First-principles data

compound  case  theory  remark  result
silicon (100) surface in the 2×1 reconstruction with one chlorine atom at each end of every dimer  etch step (*Si)2(*SiCl)Si• + Cl2(g) → (*Si)2(*SiCl)SiCl + Cl(g) (the dangling bond taking Cl from Cl2), supercell cross-section 1.18 nm²  r²SCAN+rVV10  its k-points omit Γ, so the gap may be too wide  position of the slab's highest filled level prior to reaction, with the vacuum level set to zero -6.07 eV; energy of the lowest unoccupied state of the initial slab, referenced to vacuum -4.94 eV; top of the slab's occupied states relative to vacuum at the end of the step, with any evolved gas removed -6.21 eV
otherwise clean AlN(10-10)  reaction Al(CH3)2* + H* → AlCH3* + CH4(g) (elimination from an adsorbed fragment; the group's CH3 leaves with the other site's H) at two bonded surface atoms (Al-H and N-Al(CH3)2), 1.23 nm² cell  r²SCAN+rVV10  its k-points omit Γ, so the gap may be too wide; the surface rearranged as it relaxed  ε_HOMO of the starting slab relative to the vacuum level -6.14 eV; E_LUMO of the slab vs. vacuum (before the step) -2.72 eV; top of the slab's occupied states referenced to vacuum after the step once any gaseous product has left -4.57 eV; lowest unoccupied eigenvalue of the final-state slab (E_vac = 0, any gas-phase product removed) -2.62 eV
α-cristobalite SiO2(101) with 4.9 single silanols per nm²  etch step (*NH)SiF(CH3)2 + HF(g) + H2O(g) → *NH2 + H2O(g) + SiF2(CH3)2(g) (HF breaking the last Si-N back bond, with H2O as the proton's relay), 1.63 nm² cell  r²SCAN+rVV10  -  position of the slab's highest filled level prior to reaction, with the vacuum level set to zero -7.14 eV; energy of the lowest unoccupied state of the initial slab, referenced to vacuum -1.13 eV; top of the slab's occupied states relative to vacuum at the end of the step, with any evolved gas removed -7.46 eV; lowest unoccupied eigenvalue of the reacted slab, referenced to the vacuum level, with no gas-phase products present -1.41 eV
amorphous Si3N4 with 4.3 NH2 and 4.3 NH per nm²  reaction N-H* + SiH3(NiPr2) → N-SiH3* + HNiPr2 (first ligand exchange), slab area 1.16 nm² per cell  r²SCAN+rVV10  its edge-sharing tetrahedra may be unusually reactive; one patch of a glass that a learned potential made  top of the slab's occupied states referenced to vacuum after the step once any gaseous product has left -4.81 eV; lowest unoccupied eigenvalue of the final-state slab (E_vac = 0, any gas-phase product removed) -1.00 eV; outward dipole of the supercell after the reaction and removal of any gaseous by-product, minus that of the pre-reaction surface -0.19 e Å
(001)-oriented Si with an otherwise H-saturated 2×1 surface reconstruction  reaction F* + H* → HF(g) (recombinative desorption) at facing atoms of two dimer rows (Ge-F and Ge-H), slab area 2.36 nm² per cell  r²SCAN+rVV10  its k-points omit Γ, so the gap may be too wide  ε_HOMO of the starting slab relative to the vacuum level -5.55 eV; E_LUMO of the slab vs. vacuum (before the step) -3.57 eV
uncovered In0.5Ga0.5As (110) crystal face  etch step *GaBr + HBr(g) → *GaBr-Br + H (on 1 As), where Br is shared with Ga (HBr splitting its H-Br bond; once the site has reacted with 1 HBr), supercell cross-section 1.46 nm²  r²SCAN+rVV10  its k-points omit Γ, so the gap may be too wide; the alloy is an ordered stand-in  position of the slab's highest filled level prior to reaction, with the vacuum level set to zero -5.61 eV; energy of the lowest unoccupied state of the initial slab, referenced to vacuum -3.97 eV
chlorinated α-Al2O3(0001) carrying 5.1 terminal Cl and 5.1 μ-OH groups per nm²  reaction O-H* + WF6 → O-WF5* + HF (first ligand exchange), slab area 1.37 nm² per cell  r²SCAN+rVV10  -  ε_HOMO of the starting slab relative to the vacuum level -8.76 eV; E_LUMO of the slab vs. vacuum (before the step) -2.81 eV
hydroxylated m-HfO2(-111) slab carrying 2.3 terminal OH and 2.3 bridging OH groups per square nanometre  reaction O-HfCl3* + O → O-HfOCl2* + Cl (ligand's substitution by a radical; following O-H* + HfCl4 → O-HfCl3* + HCl; the grafted Hf is bonded to two O and one OH of the surface), slab area 1.31 nm² per cell  r²SCAN+rVV10  -  ε_HOMO of the starting slab relative to the vacuum level -7.71 eV; E_LUMO of the slab vs. vacuum (before the step) -3.23 eV; top of the slab's occupied states referenced to vacuum after the step once any gaseous product has left -7.68 eV; lowest unoccupied eigenvalue of the final-state slab (E_vac = 0, any gas-phase product removed) -6.43 eV